{"compound": "Li2Sc2TiS6", "space_group": "C2/m", "method": "r2SCAN shifted to the HSE06 gap", "calculated energy difference ΔE (absorption onset minus band gap) [eV]": 0.52, "threshold energy for direct absorption of 10 per micrometer [eV]": 2.36, "optical absorption coefficient for vertical transitions at a wavelength of 589 nm [per μm]": 0.00, "ideal PCE at 0.5 μm absorber thickness (direct transitions only) [%]": 12.8}
{"compound": "ZrH₂S", "space_group": "R3m", "method": "r2SCAN shifted to the HSE06 gap", "calculated energy difference ΔE (absorption onset minus band gap) [eV]": 0.19, "threshold energy for direct absorption of 10 per micrometer [eV]": 1.02, "optical absorption coefficient for vertical transitions at a wavelength of 589 nm [per μm]": 24, "ideal PCE at 0.5 μm absorber thickness (direct transitions only) [%]": 22.6}
{"compound": "C₃H₆F₃O₃SSe₂", "space_group": "P1̄", "method": "r2SCAN+rVV10 shifted to the HSE06 gap", "calculated energy difference ΔE (absorption onset minus band gap) [eV]": 0.00, "threshold energy for direct absorption of 10 per micrometer [eV]": 2.10, "ideal PCE at 0.5 μm absorber thickness (direct transitions only) [%]": 24.3}
{"compound": "LaFeIrO6", "space_group": "P312", "method": "r2SCAN+U shifted to the HSE06 gap", "calculated energy difference ΔE (absorption onset minus band gap) [eV]": 0.00, "threshold energy for direct absorption of 10 per micrometer [eV]": 1.77, "optical absorption coefficient for vertical transitions at a wavelength of 589 nm [per μm]": 37, "ideal PCE at 0.5 μm absorber thickness (direct transitions only) [%]": 31.3}
{"compound": "C24H18CuN2O8", "space_group": "P-1", "method": "r2SCAN+rVV10 shifted to the HSE06 gap", "calculated energy difference ΔE (absorption onset minus band gap) [eV]": 0.17, "threshold energy for direct absorption of 10 per micrometer [eV]": 3.98, "optical absorption coefficient for vertical transitions at a wavelength of 589 nm [per μm]": 0.00, "ideal PCE at 0.5 μm absorber thickness (direct transitions only) [%]": 8.1}
{"compound": "Cs₃SrCu₂Br₉", "space_group": "P3̄m1", "method": "r2SCAN+rVV10 shifted to the HSE06 gap", "calculated energy difference ΔE (absorption onset minus band gap) [eV]": 0.00, "threshold energy for direct absorption of 10 per micrometer [eV]": 0.84, "optical absorption coefficient for vertical transitions at a wavelength of 589 nm [per μm]": 8.4, "ideal PCE at 0.5 μm absorber thickness (direct transitions only) [%]": 20.1}
{"compound": "Na5Nb2F13", "space_group": "C2/m", "method": "r2SCAN shifted to the HSE06 gap", "calculated energy difference ΔE (absorption onset minus band gap) [eV]": 0.02, "threshold energy for direct absorption of 10 per micrometer [eV]": 3.83, "optical absorption coefficient for vertical transitions at a wavelength of 589 nm [per μm]": 0.00, "ideal PCE at 0.5 μm absorber thickness (direct transitions only) [%]": 3.1}
{"compound": "1T-ZrS₂", "method": "r2SCAN+rVV10 shifted to the HSE06 gap", "calculated energy difference ΔE (absorption onset minus band gap) [eV]": 0.83, "threshold energy for direct absorption of 10 per micrometer [eV]": 2.59, "optical absorption coefficient for vertical transitions at a wavelength of 589 nm [per μm]": 0.00, "ideal PCE at 0.5 μm absorber thickness (direct transitions only) [%]": 7.9}
{"compound": "BaSc₂S₄", "space_group": "Cmcm", "method": "r2SCAN shifted to the HSE06 gap", "calculated energy difference ΔE (absorption onset minus band gap) [eV]": 0.67, "threshold energy for direct absorption of 10 per micrometer [eV]": 3.40, "optical absorption coefficient for vertical transitions at a wavelength of 589 nm [per μm]": 0.00, "ideal PCE at 0.5 μm absorber thickness (direct transitions only) [%]": 9.4}
{"compound": "K₃Sc₃MoO₈", "space_group": "C2/m", "method": "r2SCAN+U shifted to the HSE06 gap", "calculated energy difference ΔE (absorption onset minus band gap) [eV]": 1.68, "threshold energy for direct absorption of 10 per micrometer [eV]": 4.20, "optical absorption coefficient for vertical transitions at a wavelength of 589 nm [per μm]": 0.085, "ideal PCE at 0.5 μm absorber thickness (direct transitions only) [%]": 1.8}
{"compound": "RbCoRhS₃", "space_group": "P2₁/m", "method": "r2SCAN shifted to the HSE06 gap", "calculated energy difference ΔE (absorption onset minus band gap) [eV]": 0.09, "threshold energy for direct absorption of 10 per micrometer [eV]": 2.28, "optical absorption coefficient for vertical transitions at a wavelength of 589 nm [per μm]": 0.00, "ideal PCE at 0.5 μm absorber thickness (direct transitions only) [%]": 16.7}
{"compound": "Fr₂NbBr₄Cl₂", "space_group": "I4/mmm", "method": "r2SCAN+rVV10 shifted to the HSE06 gap", "calculated energy difference ΔE (absorption onset minus band gap) [eV]": 0.20, "threshold energy for direct absorption of 10 per micrometer [eV]": 3.00, "optical absorption coefficient for vertical transitions at a wavelength of 589 nm [per μm]": 0.085, "ideal PCE at 0.5 μm absorber thickness (direct transitions only) [%]": 4.4}
{"compound": "BeTe", "space_group": "R-3m", "method": "r2SCAN+rVV10 shifted to the HSE06 gap", "calculated energy difference ΔE (absorption onset minus band gap) [eV]": 1.37, "threshold energy for direct absorption of 10 per micrometer [eV]": 4.33, "optical absorption coefficient for vertical transitions at a wavelength of 589 nm [per μm]": 0.00, "ideal PCE at 0.5 μm absorber thickness (direct transitions only) [%]": 0.2}
{"compound": "Tl₃SbS₃", "space_group": "R3m", "method": "r2SCAN shifted to the HSE06 gap + SOC", "calculated energy difference ΔE (absorption onset minus band gap) [eV]": 0.20, "threshold energy for direct absorption of 10 per micrometer [eV]": 2.29, "optical absorption coefficient for vertical transitions at a wavelength of 589 nm [per μm]": 8.3, "ideal PCE at 0.5 μm absorber thickness (direct transitions only) [%]": 22.6}
{"compound": "NaOsBr₅", "space_group": "C2/c", "method": "r2SCAN+rVV10 shifted to the HSE06 gap", "calculated energy difference ΔE (absorption onset minus band gap) [eV]": 0.08, "threshold energy for direct absorption of 10 per micrometer [eV]": 1.55, "optical absorption coefficient for vertical transitions at a wavelength of 589 nm [per μm]": 8.3, "ideal PCE at 0.5 μm absorber thickness (direct transitions only) [%]": 31.2}
{"compound": "TlC₃H₂S", "space_group": "P1̄", "method": "r2SCAN shifted to the HSE06 gap", "calculated energy difference ΔE (absorption onset minus band gap) [eV]": 0.18, "threshold energy for direct absorption of 10 per micrometer [eV]": 2.83, "optical absorption coefficient for vertical transitions at a wavelength of 589 nm [per μm]": 0.00, "ideal PCE at 0.5 μm absorber thickness (direct transitions only) [%]": 10.9}